Computed values

Crystal & Symmetry & System & Theory & Remark & Result \\
\hline
aq. reaction producing CH$_3$COOH + Ge(OH)(GeH$_3$)(SiH$_3$)(OSiH$_3$) from CH$_3$C(O)OOH + Ge(OH)(GeH$_3$)(SiH$_3$)$_2$ & - & undissociated molecules at 1 mol/L in pure water, no explicit solvent & PBE0-D3(BJ)/SMD//B3LYP-D4 & checked against only a few measurements & free-energy change ΔG from reactants to products at 25 °C -421.6 kJ/mol \\
diamond cubic Si & Fd-3m & Al on Si's site next to In on Si's site, in its lowest form at each charge & DFT-HSE06 & the pair may not be bound & Ω$_{rel}$ for q = -2 with E$_F$ at the valence-band maximum 16.5 Å^3; Ω$_{rel}$ for q = -2 with E$_F$ at the conduction-band minimum 22.2 Å^3; dE_f/dε_∥ ((001) biaxial strain, tension positive, charge state -2, E$_F$ = E$_{VBM}$) -127 meV/%; strain derivative of the defect formation energy for uniaxial stress along [110] (tensile strain positive), charge state -2, E$_F$ at the VBM, minimum over defect orientations -62 meV/%; max ∂E$_{form}$/∂ε for [110] uniaxial stress, tension positive, maximum taken over orientations, charge state q = -2, ε$_F$ = VBM -57 meV/% \\
clean (0001)-oriented α-Al$_2$O$_3$ surface & - & C atom (bonded to 3 H and Si; C-Si 1.88 Å) of intact adsorbed SiMe2(NMe2)2, coverage 0.73 per nm² & PBEsol ΔSCF on r²SCAN+rVV10 geometries & its lab check passed, but had no case like this; at best metastable, as a reacted form is lower & C 1s core-level binding energy (CLBE, from the surface's pre-adsorption vacuum level, aligned to one measured peak) 290.41 eV \\
bare (100)-oriented copper surface & - & ordered monolayer of the thiol C18H38S (R-SH → RS* + ½ H2, R = octadecyl) & r²SCAN+rVV10 on rev-vdW-DF2 geometries & this kind of calculation missed its lab check; without the metal adatoms that real thiolates bind & grafting density giving the lowest per-molecule energy (of 3.94, 4.51 and 5.26) 3.94 molecules/nm² \\
the reaction Ni(iPr-amd)2* → Ni(CH3CH(CH2)NC(CH3)NCH(CH3)CH3)(iPr-amd)* + H* on Al/Ni-terminated NiAl(110) precovered with 8.5 H per nm² & - & 1.64 nm² cell, iPr-amd: N,N'-diisopropylacetamidinate & rev-vdW-DF2 & - & d(C–H) at the transition state for the bond being cleaved 1.59 Å; modulus of the imaginary harmonic frequency of the transition structure on a rigid slab 1127 cm-1; net Bader charge of the adsorbate at the transition state -0.70 e; ZPE correction to the forward barrier -0.21 eV \\
cubic LiPt$_2$ & No. 227 & r2SCAN structure & LAK & - & G/A (ballistic) across (001) 0.598 ×10¹⁵ S/m²; G/A (ballistic) across (110) 0.596 ×10¹⁵ S/m²; G/A (ballistic) across (111) 0.549 ×10¹⁵ S/m² \\
non-crystalline In–Ga–Zn oxide with [In]:[Ga]:[Zn] = 1:3:2 & - & O atom (bonded to 2 In and 2 Ga; 3.69 Å from the defect) at interstitial H (charge +1; as a hydroxyl; nearest metals Ga at 2.5 Å, Zn at 2.7 Å, In at 2.8 Å, Ga at 3.4 Å and Ga at 3.4 Å) & DFT-r2SCAN & such values missed their lab check; a learned potential made the glass & oxygen-17 quadrupolar coupling C_Q 1.35 MHz; asymmetry η$_Q$ of the quadrupole coupling tensor 0.83 \\
the reaction 7/2 RhSi(s) + [RhCl(PF3)2]2(g) → 7/3 Rh2P(s) + 5/6 RhP2(s) + 2 SiClF3(g) + 3/2 SiF4(g) & - & - & RPBE//rev-vdW-DF2 & this method missed its lab check, putting depositions too far uphill & ΔE$_{elec}$ of reaction -10.00 eV; ΔG$_{rxn}$ (200 °C, each gas at 1 bar) -11.76 eV; ΔG$_{rxn}$ (300 °C, each gas at 1 bar) -12.09 eV; ΔG$_{rxn}$ (400 °C, each gas at 1 bar) -12.42 eV \\
non-crystalline In–Ga–Zn oxide with [In]:[Ga]:[Zn] = 2:1:1 & - & O atom (bonded to 2 Ga and 2 Zn; 2.71 Å from the defect) at an O vacancy holding one H (charge -1; as H on metal; the missing O was bonded to 1 In and 2 Ga; nearest metals Ga at 1.9 Å, In at 2.0 Å, Ga at 2.7 Å, Zn at 3.1 Å and Zn at 3.3 Å) & DFT-r2SCAN & not checked against measurements; a learned potential made the glass; it may ionize in a larger cell; metals trap two of the electrons, and in HSE06 such forms are almost never as stable as charge +1; without the cell's charged background, about 0.2 eV higher per unit of positive charge; with the core hole its sign may differ & initial-state O 1s core-level shift (CLS) from the mean O binding energy in the defect-free film 0.66 eV; initial-state O 1s core-level binding energy shift relative to the same atom in the defect-free structure 0.18 eV \\
4H-SiC & - & zinc in an interstitial position, 4H polytype, charge +2, no free-carrier scattering, 1e20 defects/cm³ & HSE06 (partly with r²SCAN force constants) + T-matrix and Boltzmann transport & the same calculation in r2SCAN missed its lab check on dopants that give free carriers; the defect's scattering is probably a little low & mean phonon-defect scattering rate at 2 THz (force-constant perturbation only) 0.078 ns⁻¹; mean phonon-defect scattering rate at 3 THz (force-constant perturbation only) 0.45 ns⁻¹; mean phonon-defect scattering rate at 4 THz (force-constant perturbation only) 1.7 ns⁻¹; mean phonon-defect scattering rate at 6 THz (force-constant perturbation only) 14 ns⁻¹; mean phonon-defect scattering rate at 8 THz (force-constant perturbation only) 91 ns⁻¹; mean phonon-defect scattering rate at 12 THz (force-constant perturbation only) 170 ns⁻¹ \\
Si-terminated IrSi(011) bearing a C$_2$H$_4$ adlayer (axes b < a < c) & - & 1.57 nm² cell & rev-vdW-DF2 & a forced packing, past saturation & Φ(θ = 6.4 nm⁻²) 4.10 eV; adsorbate Bader charge, averaged over the adlayer, at 6.4 adsorbates/nm² -0.65 e; Φ(θ = 7.6 nm⁻²) 3.96 eV; adsorbate Bader charge, averaged over the adlayer, at 7.6 adsorbates/nm² -0.61 e \\
H atom transfer from adsorbed CH$_2$OH to the Si-terminated TaSi$_2$(10-12) surface, leaving CHOH* & - & - & rev-vdW-DF2 & not checked against measurements; the surface itself rearranges & reaction energy relative to isolated adsorbed species, without coadsorbate interactions 0.41 eV \\
C-covered Ir(211) surface (atomic C adlayer) & - & 1.09 nm² cell & rev-vdW-DF2 & - & Φ(θ = 0.9 nm⁻²) 5.62 eV; adsorbate Bader charge, averaged over the adlayer, at 0.9 adsorbates/nm² -0.49 e; Φ(θ = 3.7 nm⁻²) 5.75 eV; adsorbate Bader charge, averaged over the adlayer, at 3.7 adsorbates/nm² -0.52 e; Φ(θ = 5.5 nm⁻²) 5.80 eV; adsorbate Bader charge, averaged over the adlayer, at 5.5 adsorbates/nm² -0.52 e \\
clean Si$_{0.5}$Ge$_{0.5}$(001)-(2×1) surface, pseudomorphically strained to Si (−2.0% strain) & - & reaction PH3(g) → PH2* + H* (dissociative adsorption) at the two atoms of one dimer (bare Ge and bare Ge), 2.36 nm² cell & RPBE//r²SCAN+rVV10 & r2SCAN+rVV10 missed its lab check on barriers; one random arrangement of the alloy & E$_{TS}$ relative to separated reactants 0.54 eV; barrier for the reverse reaction 1.34 eV \\
Ta & Im-3m & F migration by the interstitial mechanism, path: the lowest for long-range travel & RPBE & the same calculation in PBEsol missed its lab check & ΔP$_{min}$, lowest principal value of the transition-state elastic dipole tensor less the orientational average of the ground-state one (P > 0 for expansion) 0.4 eV; intermediate principal component of the activation elastic dipole, saddle point minus orientation-averaged ground state (positive if it expands the crystal) 2.4 eV; ΔP$_{max}$, largest principal elastic dipole of the transition state after subtracting the orientation-averaged ground-state dipole (positive for dilatation of the crystal) 2.4 eV \\
gaseous dmamp & - & name: 1-dimethylamino-2-methyl-2-propoxyl radical & PBE0-D3(BJ)//ωB97X-D3(BJ) & this method's mean absolute error is over its lab check's limit & adiabatic electron affinity (EA_a) 1.74 eV \\
bulk solid Ga$_2$(NiPr$_2$)$_2$H$_4$ & - & molecular crystal, space group C2/c, 2 formula units per primitive cell, hypothetical packing copied from the Al analogue & PBE0-D4//rev-vdW-DF2 & the same calculation in rev-vdW-DF2 missed its lab check on differences between like compounds; melting and decomposition are ignored; this method overstates metal-organics' vapor pressures, on average over tenfold; a very soft mode may overstate the entropy and pressure & log10 of the 25 °C saturation vapor pressure in Pa -1.8; log10 of the 100 °C saturation vapor pressure in Pa 1.8; log10 of the 150 °C saturation vapor pressure in Pa 3.5; log10 of the 200 °C saturation vapor pressure in Pa 4.8; T$_{subl}$ at p$_{sat}$ = 1 Torr 382 K \\
O atom in an interstitial site of the asymmetric 70° (10 -6 -4 1)/(8 -6 -2 -9) GB in hcp Ru & - & site ranked 3 of 137 from the most stable by a learned potential, 0.99 solute atoms per nm² & DFT-r2SCAN & - & d$_{min}$(O-Ru) 2.00 Å; QTAIM (Bader) atomic charge of the O solute -0.97 e; volume of the Voronoi polyhedron around the O solute 11.5 Å^3 \\
an isolated pair of neutral Y and Ru atoms & - & lowest electronic state found & scalar-relativistic r²SCAN & - & HOMO energy at 0.7 Å -2.16 eV; HOMO energy at 0.8 Å -2.44 eV; HOMO energy at 0.9 Å -2.71 eV; HOMO energy at 1 Å -2.79 eV; HOMO energy at 1.1 Å -2.79 eV; HOMO energy at 1.2 Å -2.78 eV \\
non-crystalline In–Ga–Zn oxide with [In]:[Ga]:[Zn] = 2:3:1 & - & Ga atom (neighbours O at 1.80, 1.85 and 1.86 Å; H at 1.63 Å; nearest metal Ga at 3.07 Å; 1.63 Å from the defect) at an O vacancy holding one H (charge 0; as H on metal; the missing O was bonded to 1 In and 2 Ga; nearest metals Ga at 1.9 Å, In at 1.9 Å, Ga at 2.1 Å, Ga at 3.1 Å and Ga at 3.6 Å) & HSE06 on r²SCAN geometries & a learned potential made the glass; this form is never the stable one in HSE06 & N$_s$↑ − N$_s$↓ in the atom's PAW sphere 0.036 electrons; spin-up minus spin-down p occupancy of the atom's PAW sphere 0.049 electrons; net spin of d character in the atom's projector augmented-wave sphere 0.009 electrons \\
amorphous InGaZnO4 with 6.9 OH per nm² & - & reaction O-H* + SiHCl3 → O-SiHCl2* + HCl (first ligand exchange), 1.16 nm² cell & HSE06-D3(BJ)//r²SCAN+rVV10 & one patch of a glass that a learned potential made & calculated thin-slab E$_g$ including surface states prior to reaction 3.01 eV; highest occupied level of the slab relative to the vacuum level before the reaction -6.69 eV; slab LUMO energy relative to vacuum before the reaction step -3.68 eV; calculated thin-slab band gap with surface states for the activated complex 2.92 eV; calculated post-reaction bandgap of the thin slab with surface states included and any volatile product desorbed 2.96 eV; energy of the slab's highest occupied state with respect to vacuum after reaction and desorption of any gaseous byproduct -6.79 eV \\
orthorhombic NiSi & No. 62 & free-standing 0.17 nm thick (010) film, 1 atomic layer, 300 K, current along [100] & RPBE on rescaled r²SCAN geometries & not checked against measurements; as cut, the layer is separate chains rather than a bonded sheet; partly reconstructed from the ideal cut & width-normalized ballistic conductance at ΔE$_F$ = -0.2 eV 2.95 G₀/nm; width-normalized ballistic conductance at ΔE$_F$ = -0.1 eV 2.30 G₀/nm; width-normalized ballistic conductance at ΔE$_F$ = +0.1 eV 1.16 G₀/nm; width-normalized ballistic conductance at ΔE$_F$ = +0.2 eV 1.44 G₀/nm \\
polar orthorhombic (Pca21) HfO$_2$ with Ca on 3.12% of the cation sites and compensating vacancies on 1.56% of the O sites & - & clamped to the polar phase's (001) plane at +2% biaxial strain, in its own lowest orientation, one quasi-random Hf31CaO63 cell & r²SCAN+rVV10 & not checked against measurements & shortest cell edge in the pseudocubic setting 4.966 Å; middle pseudocubic lattice parameter 5.122 Å; longest cell edge in the pseudocubic setting 5.340 Å \\
an O vacancy with added 2 H near the interface of amorphous SiO2 on amorphous InGaZnO4 & - & 1.3 Å into the amorphous InGaZnO4 from interface 1 & HISS & one site in one model; a lower structure may be missing; the passivant doesn't stay bonded at the defect; includes a wider rearrangement of the stack; an unsure charge correction; not checked against measurements & reaction energy for defect passivation using H$_2$ molecules as source or sink of atoms, Fermi level at the middle of the amorphous InGaZnO$_4$ band gap (exothermic negative) -3.63 eV \\